DFT results

* Ru2GeSi in P21: r2SCAN volume 14 A^3/atom
* GeV5C5Sn in Pmm2: PBEsol computed energy gap 0.0 eV
* WMoSe4 in Amm2: HSE06+D3 volume 20 A^3/atom
* wurtzite indium monoantimonide in P6_3mc, [11-20]–[0001] shear strain: +1.12%: vdW-DF3-opt2 E_strain 0.212 meV per atom, shear stress σ_s 0.165 GPa